First-principles data

[r2SCAN] PaFeBa4O8 (#65): shear elastic modulus = 43 GPa, Young's modulus (Y) = 113 GPa
[r2SCAN+rVV10] Cd2Zr4N (#227): shear elastic modulus = 51 GPa, Young's modulus (Y) = 136 GPa
[r2SCAN] Al7Zn5 (#164): shear elastic modulus = 31 GPa, Young's modulus (Y) = 83 GPa
[r2SCAN] GaTa4Si (#124): shear elastic modulus = 127 GPa, Young's modulus (Y) = 318 GPa
[r2SCAN+U] GaCrSbO6 (P42nm): shear elastic modulus = 98 GPa, Young's modulus (Y) = 257 GPa
[r2SCAN] V6Si5 (#72): shear elastic modulus = 131 GPa, Young's modulus (Y) = 316 GPa
[r2SCAN] PdEr2Si3 (#191): shear elastic modulus = 70 GPa, Young's modulus (Y) = 174 GPa
[r2SCAN+U] CeCrB2O6 (#148): shear elastic modulus = 59 GPa, Young's modulus (Y) = 157 GPa
[r2SCAN+U] VBaO3 (#1): shear elastic modulus = 71 GPa, Young's modulus (Y) = 178 GPa
[r2SCAN] Sn4Rh3 (#62): shear elastic modulus = 50 GPa, Young's modulus (Y) = 133 GPa
[r2SCAN] DyS (Fm-3m): shear elastic modulus = 50 GPa, Young's modulus (Y) = 129 GPa
[r2SCAN] RuZrSi (#189): shear elastic modulus = 108 GPa, Young's modulus (Y) = 275 GPa